DFT results

With PBEsol, we obtain for AgSn$_{4}$ (P4/nbm) (remark: without LO-TO splitting) a highest optical phonon frequency at Γ of 135 cm-1.
With HSE06, we obtain for a (100) slab of Cd$_{2}$ZnS$_{3}$ (Pmn2$_{1}$) (8.0 Å film) an EA of 3.79 eV.